Calculated properties

HfMoCN (P3m1) by PET-OMAD-S (machine-learned potential) → formation energy -0.73 eV atom⁻¹